1. amorphous InGaZnO4, Ga atom (bonded to 4 O at 1.82 to 1.85 Å), defect-free, quenched sample 6: HSE06 on r²SCAN geometries (remark: such values missed their lab check; a learned potential made the glass) quadrupole interaction constant C_Q of the ⁷¹Ga nucleus 9.4 MHz
2. amorphous In-Ga oxide (In:Ga = 1:1), Ga atom (bonded to 4 O; 2.78 Å from the defect) at interstitial H (charge +1; as a hydroxyl; nearest metals In at 2.6 Å, In at 2.7 Å, Ga at 2.8 Å, In at 2.8 Å and Ga at 2.9 Å): HSE06 on r²SCAN geometries (remark: such values missed their lab check; a learned potential made the glass) quadrupole interaction constant C_Q of the ⁷¹Ga nucleus -14.0 MHz
3. Ga2O3 with an amorphous structure, Ga atom (bonded to 4 O; 3.40 Å from the defect) at interstitial H (charge +1; as a hydroxyl; nearest metals Ga at 2.5 Å, Ga at 2.6 Å, Ga at 2.9 Å, Ga at 3.0 Å and Ga at 3.3 Å): HSE06 on r²SCAN geometries (remark: such values missed their lab check; a learned potential made the glass) quadrupole interaction constant C_Q of the ⁷¹Ga nucleus 18.9 MHz
4. amorphous 1:1:4 indium-gallium-zinc oxide, Ga atom (bonded to 4 O; 3.91 Å from the defect) at an O vacancy (charge +2; the missing O was bonded to 1 In, 1 Ga and 2 Zn; nearest metals Ga at 2.0 Å, Zn at 2.1 Å, Zn at 2.6 Å, In at 2.7 Å and Zn at 3.2 Å): HSE06 on r²SCAN geometries (remark: such values missed their lab check; a learned potential made the glass; includes a lasting rearrangement of the glass) quadrupole interaction constant C_Q of the ⁷¹Ga nucleus 15.2 MHz
5. amorphous 1:3:2 indium-gallium-zinc oxide, Ga atom (bonded to 5 O; to 4 O without the defect; 2.24 Å from the defect) at an O vacancy holding one H (charge +1; as H on metal; the missing O was bonded to 3 Ga; nearest metals Ga at 1.7 Å, Ga at 2.0 Å, Ga at 2.2 Å, Ga at 3.5 Å and Ga at 3.5 Å): LAK on r²SCAN geometries (remark: such values missed their lab check; a learned potential made the glass) quadrupole interaction constant C_Q of the ⁷¹Ga nucleus -23.0 MHz
6. amorphous gallium-zinc oxide (5:1 Ga:Zn), Ga atom (bonded to 5 O at 1.83 to 2.00 Å), quenched, defect-free, sample ID 1: DFT-r2SCAN (remark: such values missed their lab check; a learned potential made the glass) quadrupole interaction constant C_Q of the ⁷¹Ga nucleus -7.7 MHz, ηQ 0.73
7. amorphous 4:2:3 indium-gallium-zinc oxide, Ga atom (bonded to 4 O at 1.80 to 1.92 Å), quenched, defect-free, sample ID 1: HSE06 on r²SCAN geometries (remark: such values missed their lab check; a learned potential made the glass) quadrupole interaction constant C_Q of the ⁷¹Ga nucleus 21.0 MHz
8. amorphous gallium-zinc oxide (2:1 Ga:Zn), Ga atom (bonded to 5 O; 3.28 Å from the defect) at an O vacancy holding two H (charge 0; as two H on metals; the missing O was bonded to 3 Ga; nearest metals Ga at 1.9 Å, Ga at 2.0 Å, Ga at 2.4 Å, Ga at 3.3 Å and Ga at 3.4 Å): LAK on r²SCAN geometries (remark: such values missed their lab check; a learned potential made the glass) quadrupole interaction constant C_Q of the ⁷¹Ga nucleus -17.2 MHz
9. amorphous 2:1:1 indium-gallium-zinc oxide, Ga atom (bonded to 4 O; 2.51 Å from the defect) at interstitial H (charge +1; as a hydroxyl; nearest metals Ga at 2.5 Å, In at 2.6 Å, In at 2.6 Å, Zn at 2.8 Å and In at 2.9 Å): DFT-r2SCAN (remark: such values missed their lab check; a learned potential made the glass; the sign means little, as η is near 1) quadrupole interaction constant C_Q of the ⁷¹Ga nucleus -18.1 MHz, ηQ 0.98
10. amorphous 5:1:6 indium-gallium-zinc oxide, Ga atom (bonded to 4 O; 3.94 Å from the defect) at interstitial H (charge +1; as a hydroxyl; nearest metals Zn at 2.3 Å, In at 2.4 Å, In at 2.5 Å, Zn at 2.6 Å and In at 3.0 Å): DFT-r2SCAN (remark: such values missed their lab check; a learned potential made the glass) quadrupole interaction constant C_Q of the ⁷¹Ga nucleus 18.7 MHz, ηQ 0.06